First-principles data

Al4ZnNb10 (#136)
functional: r²SCAN, harmonic
r2SCAN wavenumber of the lowest Γ-point optical phonon (negative when imaginary): 99 cm^-1
maximum Γ-point phonon frequency ω_max (r²SCAN, no non-analytic term correction): 363 cm^-1
min. cell-doubling phonon freq. (r2SCAN, imaginary as negative): 56 cm^-1
r2SCAN most negative phonon frequency (0 if no imaginary modes): 0 cm^-1
maximum phonon wavenumber at the r2SCAN level: 363 cm^-1
mean vibrational frequency from the r²SCAN functional: 202 cm^-1

strontium metaniobate (SrNb2O6) (#14)
functional: r²SCAN, harmonic
r2SCAN wavenumber of the lowest Γ-point optical phonon (negative when imaginary): 81 cm^-1
maximum Γ-point phonon frequency ω_max (r²SCAN, no non-analytic term correction): 889 cm^-1
min. cell-doubling phonon freq. (r2SCAN, imaginary as negative): 50 cm^-1
r2SCAN most negative phonon frequency (0 if no imaginary modes): 0 cm^-1
maximum phonon wavenumber at the r2SCAN level: 889 cm^-1
mean vibrational frequency from the r²SCAN functional: 358 cm^-1

Os2ThP2 (#62)
functional: r²SCAN+rVV10, harmonic
r2SCAN wavenumber of the lowest Γ-point optical phonon (negative when imaginary): 77 cm^-1
maximum Γ-point phonon frequency ω_max (r²SCAN, no non-analytic term correction): 483 cm^-1
min. cell-doubling phonon freq. (r2SCAN, imaginary as negative): 46 cm^-1
r2SCAN most negative phonon frequency (0 if no imaginary modes): 0 cm^-1
maximum phonon wavenumber at the r2SCAN level: 492 cm^-1
mean vibrational frequency from the r²SCAN functional: 221 cm^-1